First-principles data

According to HSE06 hybrid DFT, Cd substituting for Au in Zr2AuAl2 in C2/m (1 in 6) has a substitutional energy of 1.35 eV. At the r2SCAN+D3(BJ) level, a two-dimensional structure of monoclinic ReWS4 in Cm, no. 8 (1 layer) shows a formation energy of -0.60 eV per atom.